{"formula": "gas-phase dissociative ionization e⁻ + GeMe(NMe2) → GeMe + NMe2⁺ (rearranged) + 2 e⁻", "xc": "r2SCAN-D4//ωB97X-D3(BJ)", "remark": "not checked against measurements", "thermodynamic threshold energy at 0 K [eV]": 9.12}